First-principles data

FeNiAs4 (No. 10) by DFT (r2SCAN) => resistivity times mean free path along worst axis 120 ×10⁻¹⁶ Ω m²
TiCuZnGa (No. 47) by DFT (r2SCAN) => resistivity times mean free path along worst axis 19.6 ×10⁻¹⁶ Ω m²
BaZn2Sn2 (I4/mmm) by DFT (r2SCAN) => resistivity times mean free path along worst axis 52.1 ×10⁻¹⁶ Ω m²
NaPtPb2 (No. 63) by DFT (r2SCAN) => resistivity times mean free path along worst axis 24.0 ×10⁻¹⁶ Ω m²